Calculated properties

At the r2SCAN+SOC level, K substituting for Cs in Cs2TcF6 [P-3m1] (25% K) shows a density of states within about 0.4 eV of the Fermi level of 0.890 states/eV per atom.

According to HSE06+D3, Al2B4N5P [R3] has a lattice constant a of 4.868 Å, a lattice constant c of 19.64 Å, a density of 2.451 g/cm³, a mean distance to the nearest neighbour of 1.555 Å and a mean spacing of the layers of 6.545 Å.

According to GGA-PBEsol, S(Se) in Cu5Se2O [P21/m] (1 in 8) has a density of states within about 0.4 eV of the Fermi level of 0.381 states/eV per atom.

According to GGA-PBEsol, Fe5Sb2As2 [Imm2] has a volume of 14.6 Å³ per atom.

At the PBE0 level, S(O) in Ca4IrO6 [R-3c] (1 in 24) (remark: doubtful) shows a theoretical widest gap near the Fermi level of 2.022 eV.

At the GGA-PBEsol level, neutral V(Ta) in TaNbRu6 [I4/mmm] (32-atom cell, from the pure elements) shows a defect formation energy of 4.70 eV.

According to GGA-PBEsol, a neutral Zn vacancy in ZnVF5 [C2/c] (28-atom cell) has a net spin moment of the cell of 6 μB and a largest spin moment on one atom of 1.226 μB.

According to r²SCAN, Ge(Ru) in RuAl6 [Cmcm] (1 in 4) has a density of states within about 0.4 eV of the Fermi level of 0.349 states/eV per atom.

According to PET-OMat-S (machine-learned potential), neutral V(Mo) (next to 2 Mo and 6 Ru) in W3Mo3Ru7 [R3m] (52-atom cell, from the pure elements) has a defect formation energy of 2.89 eV.

At the rVV10 level, a sheet of WMoS3Se [C2/m] (2 layers) shows a cleavage energy of 0.48 J/m².

At the r2SCAN-L level, neutral N(i) in TiNb3C3 [R3m] (28-atom cell, from the pure elements) (remark: doubtful: it includes the strain energy of another functional's geometry) shows a defect formation energy of -2.98 eV.

According to r²SCAN, Cs4Cu2SbBi [Amm2] has a lattice constant a of 7.080 Å, a lattice constant b of 11.87 Å and a lattice constant c of 7.917 Å.

According to r2SCAN+D3(BJ), aragonite calcium carbonate(001) surface [Pnma] (11.9 Å film) has an electron affinity of 0.44 eV.

At the MACE-MPA-0 (machine-learned potential) level, Ag(Pd) (next to 2 Mg, 4 Mn and 6 Pd) in MgMn2Pd5 [C2/m] (1 in 20) shows a substitution energy of 0.64 eV.

At the HISS level, MgPb2S3(11-20) surface [P-3m1] (12.0 Å film) (remark: doubtful: the cells may differ in a second way, such as a distortion that only some of them made, so their differences needn't come from the stated change) shows an electron affinity of 3.19 eV.

At the HSE06 level, Mg2RhSi(10-10) surface [P63/mmc] (7.2 Å film) shows a density of states within about 0.2 eV of the Fermi level of 0.410 states/eV per atom.

At the GGA-PBEsol level, neutral Sn(Sb) (site 2 of 4) in Au4In3SnSb4 [Cm] (36-atom cell, from the pure elements) shows a defect formation energy of -0.38 eV.

At the SG4 level, NiV2Se4 [C2/m] shows a density of states within about 0.2 eV of the Fermi level of 0.804 states/eV per atom.

At the HSE06 level, Sc4Cu2ZnAl(11-20) surface [R-3m] (7.0 Å film) (remark: doubtful: it includes the strain energy of another functional's geometry) shows a surface energy of 1.40 J/m².

At the r²SCAN level, neutral V(Mo) in Mo2P3 [P-6m2] (35-atom cell) shows a mean outward shift of the defect site's first shell of neighbours of -0.100 Å and a largest shift of a host atom of 0.174 Å.

At the GGA-PBEsol level, MgCd3HgTe5 [Cm] shows a transverse speed of sound in a polycrystal of 1.520 km/s and an elastic Debye temperature of 156.8 K.

According to HSE06, As(N) in beta-TaNO [P21/c] (1 in 16) has a theoretical widest gap near the Fermi level of 1.986 eV and a theoretical gap between filled and empty levels of 1.986 eV. When undoped TaNO (P21/c) is measured, the band gap is 2.5 eV (approximate value).

According to GAM, Hg(Ga) (site 2 of 2) in CdGa4O7 [C2/c] (1 in 8) has a net spin moment of the cell of 1 μB and a largest spin moment on one atom of 0.410 μB.

At the r²SCAN level, WAs [Pnma] shows a volume of 16.4 Å³ per atom.